When Ni4Pt5 (I4/mmm) is calculated with r2SCAN, the ε′(633 nm) is -19 and the imaginary part of the dielectric function at 633 nm is 23.

We ran r2SCAN+U on Mn7CrO16 (P2/m) and found that its effective hole mass along a direction 5° from the a axis is 2.9 m0, its b-axis hole mass mh,b is 10 m0 and its mh at 5° to the (001) plane normal is 23 m0.

We ran r2SCAN on Ba3In3Ga8 (Immm) and found that its n(Ba 5p) per atom summed over filled states is 5.9, its occupied Ba 5p band centre relative to EF is -13.65 eV, its n(In 5s) per atom summed over filled states is 1.3, its occupied In 5s band centre relative to EF is -4.98 eV, its n(In 5p) per atom summed over filled states is 2.0 and its occupied In 5p band centre relative to EF is -2.89 eV.

We ran r2SCAN+rVV10 on K2CrNp2S6 (C2/m) and found that its distance to the convex hull is 70 meV per atom, its energy of cohesion is 4.72 eV atom⁻¹, its density is 4.58 g/cm3 and its E_form (SOC) is -1.619 eV atom⁻¹.

We ran r2SCAN on Rb3TlCr2O8 (P-3m1) and found that its n(Rb 4p) per atom summed over filled states is 6.0, its barycentre of the filled part of the Rb 4p band referenced to the valence band edge Ev is -9.05 eV, its n(Tl 6s) per atom summed over filled states is 1.8, its barycentre of the filled part of the Tl 6s band referenced to the valence band edge Ev is -2.50 eV, its n(Tl 6p) per atom summed over filled states is 0.5 and its barycentre of the filled part of the Tl 6p band referenced to the valence band edge Ev is -3.40 eV.

We ran r2SCAN on Cu4Au (Immm) and found that its interband ε2 averaged over 800–2500 nm is 18.

When YPdPtZn (R3m) is calculated with r2SCAN, the CIELAB lightness L* is 78, the a* is 2, the CIE 1976 b* coordinate is 4 and the C* is 5.

When SrNb(BO3)2 (P-1) is calculated with r2SCAN, the m*h (19° off [1−11]) is 3.5 m0, the m*h (10° off [1−1−1]) is 6.8 m0 and the m*h (16° off [11−1]) is 30 m0.